Simulation summary

Crystal & Space group & Case & Method & Remark & Result \\
\hline
monoclinic Sn$_4$SSe$_3$ & #12 & uniaxial [001] strain of -2.4% & r2SCAN & - & energy difference ΔE with respect to the unstrained lattice 2.982 meV per atom; longitudinal stress in uniaxial tension (+) or compression (−) -1.375 GPa \\
rhombohedral intermetallic Ni$_2$CuSn$_4$ & #166 & +2% biaxial strain parallel to (0001) & PET-OMAD-S (machine-learned potential) & - & energy difference ΔE with respect to the unstrained lattice 6.506 meV per atom; mean in-plane stress σ$_∥$ (positive = tensile) 2.776 GPa \\
LiCo2IO6 & R3 & +0.75% biaxial strain in the (10-10) plane & r2SCAN & - & energy difference ΔE with respect to the unstrained lattice 0.662 meV per atom; mean in-plane stress σ$_∥$ (positive = tensile) 1.745 GPa \\
Ag2GeSSe2 & Cmc21 & +2.4% biaxial strain in the (001) plane, other dimensions held & r2SCAN & - & energy difference ΔE with respect to the unstrained lattice 8.888 meV per atom; mean in-plane stress σ$_∥$ (positive = tensile) 2.394 GPa \\
Nb3TeI7 & P3m1 & +0.8% uniaxial strain along [11-20] & rev-vdW-DF2 & - & energy difference ΔE with respect to the unstrained lattice 0.430 meV per atom; longitudinal stress in uniaxial tension (+) or compression (−) 0.601 GPa \\
orthorhombic platinum palladium germanide (PtPdGe$_2$) & #31 & +1.5% biaxial strain parallel to (001) & PET-OMat-S (machine-learned potential) & - & energy difference ΔE with respect to the unstrained lattice 4.196 meV per atom; mean in-plane stress σ$_∥$ (positive = tensile) 2.603 GPa \\
orthorhombic intermetallic Ti$_3$TaCo$_4$Al$_4$ & #25 & -0.5% biaxial strain parallel to (001) & EAM (force field) & doubtful: it relaxed to a cell whose proportions differ from the given one's by over 8% & energy difference ΔE with respect to the unstrained lattice 0.229 meV per atom; mean in-plane stress σ$_∥$ (positive = tensile) -0.500 GPa \\
tetragonal AgGaS$_2$ & - & uniaxial [100] strain of +2% & r2SCAN & - & energy difference ΔE with respect to the unstrained lattice 1.041 meV per atom; longitudinal stress in uniaxial tension (+) or compression (−) 0.818 GPa \\
Sb4Te3 & R-3m & +3.6% shear strain between [11-20] and [0001] & r2SCAN & - & energy difference ΔE with respect to the unstrained lattice 2.778 meV per atom; shear stress σ$_s$ 0.734 GPa \\
monoclinic Si$_7$C & #6 & (100) biaxial strain, ε$_∥$ = +3%, ε$_⊥$ = 0 & Tersoff (force field) & - & energy difference ΔE with respect to the unstrained lattice 25.41 meV per atom; mean in-plane stress σ$_∥$ (positive = tensile) 7.488 GPa \\
orthorhombic Li$_5$NBr$_2$ & #71 & -1.5% biaxial strain parallel to (001) & MACE-MPA-0 (machine-learned potential) & - & energy difference ΔE with respect to the unstrained lattice 1.619 meV per atom; mean in-plane stress σ$_∥$ (positive = tensile) -1.010 GPa \\
rhombohedral Hg$_5$Se$_4$Te & #160 & -1.5% biaxial strain parallel to (0001) & AM05 & - & energy difference ΔE with respect to the unstrained lattice 3.193 meV per atom; mean in-plane stress σ$_∥$ (positive = tensile) -1.137 GPa \\